Compound; Space group; Case; Theory; Remark; Result; observed
V2AlC; R-3m; -; r2SCAN meta-GGA; -; "ρ_calc 4.842 g/cm3; mean distance to the closest neighbouring atom 2.198 Å; cell parameter a 2.894 Å; length of lattice vector c 19.98 Å; mean distance d_avg of the 3 nearest atoms from the V site 2.002 Å"; V2AlC (211 MAX phase, P63/mmc): density = 4.8 g/cm³
Mg4P6As12S; I-43m; -; r2SCAN meta-GGA; -; "ρ_calc 3.367 g/cm3; mean distance to the closest neighbouring atom 2.326 Å; cell parameter a 10.62 Å; mean distance d_avg of the 2 nearest atoms from the As site 2.286 Å"; -
CdCo3O4; P-4m2; -; r2SCAN meta-GGA; not the ground state; "ρ_calc 5.763 g/cm3; mean distance to the closest neighbouring atom 1.998 Å; cell parameter a 3.339 Å; length of lattice vector c 9.131 Å; mean distance d_avg of the 4 nearest atoms from the Co site 1.972 Å"; -
Cr5Mn; Cmmm; -; r2SCAN meta-GGA; doubtful; "ρ_calc 6.566 g/cm3; mean distance to the closest neighbouring atom 2.578 Å; avg. distance from Mn to its 14 NNs 2.757 Å"; -
elpasolite Cs2NaInBr6; -; -; r2SCAN meta-GGA; -; "ρ_calc 4.203 g/cm3; mean distance to the closest neighbouring atom 2.961 Å; cell parameter a 11.18 Å; avg. distance from Br to its 2 NNs 2.794 Å"; -
Ga5N2AsSb2; R3m; -; GGA-PBEsol; -; "ρ_calc 5.781 g/cm3; mean distance to the closest neighbouring atom 2.216 Å; cell parameter a 3.794 Å; length of lattice vector c 48.05 Å; average distance from the Ga site to its first coordination shell 2.314 Å"; -
HfNbN2; Pmm2; -; r2SCAN meta-GGA; -; "ρ_calc 10.94 g/cm3; mean distance to the closest neighbouring atom 2.250 Å; cell parameter a 2.882 Å; unit-cell edge length b 3.020 Å; length of lattice vector c 5.224 Å; mean distance d_avg of the 6 nearest atoms from the Hf site 2.267 Å"; -
gahnite (ZnAl2O4); -; under biaxial strain of -1% in the (110) plane; r2SCAN meta-GGA; -; "ρ_calc 4.681 g/cm3; mean distance to the closest neighbouring atom 1.905 Å; min. Al–1NN distance 1.898 Å; maximum first-shell Al–neighbour separation r_max 1.911 Å; strain perpendicular to the (110) plane 0.681 %"; unstrained ZnAl2O4 (gahnite, Fd-3m): density = 4.55 g/cm³ (specific gravity of mineral)
CaPb2TeO6; C2/m; -; HSE06 hybrid DFT; -; "ρ_calc 7.874 g/cm3; mean distance to the closest neighbouring atom 2.083 Å; cell parameter a 9.956 Å; unit-cell edge length b 5.799 Å; length of lattice vector c 5.992 Å; lattice angle β of the conventional cell 124.2 deg"; CaPb2TeO6 (monoclinic): density = 7.888 g/cm³ (X-ray density)
InGaN2; Cm; -; r2SCAN meta-GGA; -; "ρ_calc 6.567 g/cm3; mean distance to the closest neighbouring atom 2.004 Å; cell parameter a 12.37 Å; unit-cell edge length b 3.357 Å; length of lattice vector c 5.857 Å; lattice angle β of the conventional cell 117.8 deg"; -
ScWN3; Pm; -; GGA-PBEsol; -; "ρ_calc 6.694 g/cm3; mean distance to the closest neighbouring atom 1.926 Å; cell parameter a 3.962 Å; unit-cell edge length b 3.424 Å; length of lattice vector c 5.323 Å; lattice angle β of the conventional cell 111.5 deg"; -
WRu3; Pm-3m; -; r2SCAN meta-GGA; -; "ρ_calc 14.36 g/cm3; mean distance to the closest neighbouring atom 2.710 Å; cell parameter a 3.833 Å; minimum distance from W to any other atom 2.710 Å"; -
Zn2CuAs; Fm-3m; -; r2SCAN meta-GGA; -; "ρ_calc 7.301 g/cm3; mean distance to the closest neighbouring atom 2.709 Å; cell parameter a 6.257 Å; mean distance d_avg of the 8 nearest atoms from the Zn site 2.709 Å"; -
MgZrAu2; P63/mmc; -; r2SCAN meta-GGA; -; "ρ_calc 10.99 g/cm3; mean distance to the closest neighbouring atom 2.766 Å; cell parameter a 4.564 Å; length of lattice vector c 8.530 Å; mean distance d_avg of the 8 nearest atoms from the Zr site 2.955 Å"; -
Bi3GaSe6; R3m; -; r2SCAN+D3(BJ); -; "ρ_calc 7.184 g/cm3; mean distance to the closest neighbouring atom 2.802 Å; cell parameter a 4.025 Å; length of lattice vector c 57.84 Å; mean distance d_avg of the 6 nearest atoms from the Ga site 2.718 Å"; -
ZnHgPb2O6; R3; -; r2SCAN meta-GGA; -; "ρ_calc 9.710 g/cm3; mean distance to the closest neighbouring atom 2.119 Å; cell parameter a 5.607 Å; length of lattice vector c 14.63 Å; avg. distance from Zn to its 6 NNs 2.145 Å; avg. distance from Hg to its 6 NNs 2.493 Å"; -
WNi4; R-3m; -; r2SCAN meta-GGA; -; "ρ_calc 11.65 g/cm3; mean distance to the closest neighbouring atom 2.488 Å; cell parameter a 2.596 Å; length of lattice vector c 30.67 Å; mean distance d_avg of the 12 nearest atoms from the Ni site 2.553 Å"; -
Zr2Sn; I4/mmm; -; GGA-PBEsol; -; "ρ_calc 7.663 g/cm3; mean distance to the closest neighbouring atom 3.040 Å; cell parameter a 3.707 Å; length of lattice vector c 9.500 Å; mean distance d_avg of the 14 nearest atoms from the Zr site 3.265 Å"; -
NiPdIn4; P4/mmm; -; r2SCAN meta-GGA; -; "ρ_calc 8.361 g/cm3; mean distance to the closest neighbouring atom 2.697 Å; cell parameter a 4.435 Å; length of lattice vector c 6.305 Å; mean distance d_avg of the 8 nearest atoms from the Pd site 2.757 Å"; -
KAg2PSe4; I-42m; -; HSE06 hybrid DFT; -; "ρ_calc 4.683 g/cm3; mean distance to the closest neighbouring atom 2.479 Å; cell parameter a 6.957 Å; length of lattice vector c 8.818 Å; average distance from the Se site to its first coordination shell 2.213 Å"; -
TaNiRhZn; I-4m2; -; r2SCAN meta-GGA; -; "ρ_calc 12.39 g/cm3; mean distance to the closest neighbouring atom 2.657 Å; cell parameter a 3.883 Å; length of lattice vector c 7.252 Å; mean distance d_avg of the 12 nearest atoms from the Ni site 2.686 Å"; -
Ca3Hf2ZrO9; Cmmm; -; HSE06 hybrid DFT; -; "ρ_calc 5.746 g/cm3; mean distance to the closest neighbouring atom 2.143 Å; cell parameter a 5.780 Å; unit-cell edge length b 17.49 Å; length of lattice vector c 4.073 Å; mean distance d_avg of the 12 nearest atoms from the Ca site 2.900 Å"; -
Ti3MoAl2; P4/mmm; -; r2SCAN meta-GGA; -; "ρ_calc 5.056 g/cm3; mean distance to the closest neighbouring atom 2.737 Å; cell parameter a 3.222 Å; length of lattice vector c 9.289 Å; mean distance d_avg of the 14 nearest atoms from the Al site 2.960 Å"; -
TiTaAl; P63/mmc; -; r2SCAN meta-GGA; -; "ρ_calc 8.553 g/cm3; mean distance to the closest neighbouring atom 2.674 Å; cell parameter a 4.584 Å; length of lattice vector c 5.457 Å; mean distance d_avg of the 14 nearest atoms from the Ta site 2.942 Å"; -
BeCdZn2O4; R3m; -; r2SCAN meta-GGA; -; "ρ_calc 5.727 g/cm3; mean distance to the closest neighbouring atom 1.861 Å; cell parameter a 3.135 Å; length of lattice vector c 32.31 Å; mean distance d_avg of the 4 nearest atoms from the O site 1.965 Å"; -
CaLaCu2As2; P-3m1; -; r2SCAN meta-GGA; -; "ρ_calc 6.098 g/cm3; mean distance to the closest neighbouring atom 2.645 Å; cell parameter a 4.153 Å; length of lattice vector c 8.313 Å; mean distance d_avg of the 3 nearest atoms from the Cu site 2.401 Å"; -
Au2In5Sn3; P1; -; r2SCAN meta-GGA; -; "ρ_calc 8.825 g/cm3; mean distance to the closest neighbouring atom 2.850 Å; cell parameter a 6.388 Å; unit-cell edge length b 6.585 Å; length of lattice vector c 6.768 Å; avg. distance from Sn to its 4 NNs 2.950 Å"; -
LiZnAsO4; I-4; -; HSE06 hybrid DFT; -; "ρ_calc 3.855 g/cm3; mean distance to the closest neighbouring atom 1.774 Å; cell parameter a 4.819 Å; length of lattice vector c 7.836 Å"; -
Hg2As3P; Pc; -; r2SCAN meta-GGA; -; "ρ_calc 6.877 g/cm3; mean distance to the closest neighbouring atom 2.427 Å; cell parameter a 5.457 Å; unit-cell edge length b 10.24 Å; length of lattice vector c 7.863 Å; lattice angle β of the conventional cell 133.8 deg"; -
Ti8Al2BiSb; P-1; -; r2SCAN meta-GGA; -; "ρ_calc 6.027 g/cm3; mean distance to the closest neighbouring atom 2.814 Å; cell parameter a 5.139 Å; unit-cell edge length b 6.809 Å; length of lattice vector c 7.280 Å; avg. distance from Sb to its 12 NNs 2.956 Å"; -
Na2AgCuTe2; P-6m2; -; r2SCAN meta-GGA; -; "ρ_calc 5.187 g/cm3; mean distance to the closest neighbouring atom 2.883 Å; cell parameter a 4.586 Å; length of lattice vector c 8.306 Å; mean distance d_avg of the 12 nearest atoms from the Na site 3.365 Å"; -
SnGe3O8; Immm; -; r2SCAN meta-GGA; -; "ρ_calc 6.424 g/cm3; mean distance to the closest neighbouring atom 1.898 Å; cell parameter a 5.915 Å; unit-cell edge length b 6.322 Å; length of lattice vector c 6.424 Å; avg. distance from Ge to its 6 NNs 1.907 Å"; -